Computed values

When Pd<sub>4</sub>RbSb<sub>12</sub> in Im-3, No. 204 is calculated with r2SCAN meta-GGA, the formation energy per atom is -0.30 eV per atom.
When Zr2Cu2Zn15 in R-3m is calculated with r2SCAN meta-GGA, the formation energy per atom is -0.19 eV per atom.
We ran r2SCAN meta-GGA on Ti2MoCu in P4/mmm and found that its formation energy per atom is -0.13 eV per atom.
When Al<sub>2</sub>Mg<sub>3</sub>Se<sub>6</sub> in R-3m, No. 166 is calculated with r2SCAN+rVV10, the formation energy per atom is -1.26 eV per atom.
When Zr<sub>2</sub>S in Pnnm, No. 58 is calculated with r2SCAN meta-GGA, the formation energy per atom is -1.25 eV per atom.
We ran r2SCAN meta-GGA on YRh2Si2 in I4/mmm and found that its formation energy per atom is -1.19 eV per atom.
When CuY<sub>4</sub>Te<sub>3</sub> in R-3m, No. 166 is calculated with HSE06 hybrid DFT, the formation energy per atom is -1.16 eV per atom.
We ran r2SCAN meta-GGA on Ga<sub>3</sub>OsEr in Pm-3m, No. 221 and found that its formation energy per atom is -0.55 eV per atom.
We ran r2SCAN+rVV10 on Au<sub>2</sub>GeF<sub>8</sub> in P-1, No. 2 and found that its formation energy per atom is -1.74 eV per atom.
When LuVO3 in Pnma is calculated with r2SCANh, the formation energy per atom is -3.38 eV per atom.
We ran r2SCAN meta-GGA on CuPtSr<sub>2</sub> in P2<sub>1</sub>/m, No. 11 and found that its formation energy per atom is -0.54 eV per atom.
We ran HSE06 hybrid DFT on rock-salt YN in Fm-3m and found that its formation energy per atom is -1.81 eV per atom. In experiments on YN (Fm-3m), the formation enthalpy is -71.5 kcal/mol (fcc, 298 K).
When Rh<sub>2</sub>Tb<sub>2</sub>Ge in C2/c, No. 15 is calculated with r2SCAN meta-GGA, the formation energy per atom is -0.96 eV per atom.
We ran r2SCAN+rVV10 on ordered Mg<sub>0.75</sub>Cd<sub>0.25</sub>Se in P-43m, No. 215 and found that its formation energy per atom is -1.27 eV per atom.
When Cd<sub>8</sub>Pt<sub>4</sub>Na in I4/mmm, No. 139 is calculated with r2SCAN meta-GGA, the formation energy per atom is -0.36 eV per atom.
We ran r2SCAN meta-GGA on InZn<sub>5</sub>Ti<sub>6</sub> in Immm, No. 71 and found that its formation energy per atom is -0.26 eV per atom.